DFT results

Task: estimate the r2SCAN meta-GGA result for Ti2TaGeC2 [P6_3/mmc, No. 194].
Answer: net magnetic moment 0.00 μB per atom

Task: estimate the r2SCAN meta-GGA result for MnTiN2 [P4/mmm, No. 123].
Answer: net magnetic moment 0.00 μB per atom

Q: What does r2SCAN meta-GGA give for LiHf3Re2 [P-3m1]?
A: The net magnetic moment is 0.00 μB per atom.

Q: What does r2SCAN meta-GGA give for HfNF [R-3m, No. 166]?
A: The net magnetic moment is 0.00 μB per atom.